Simulation summary

DFT-r2SCAN predicts that LaCoInGaBi (Pmm2) (2 + 2 superlattice) has an avg. distance from Ga to its 2 NNs of 2.370 Å.